Simulation summary

WC run on orthorhombic GeHgLi2S2Se2 (space group No. 42), (001) biaxial strain, ε = +1% (remark: doubtful) finished: hole eff. mass (directional harmonic avg.) = 1.062 m_e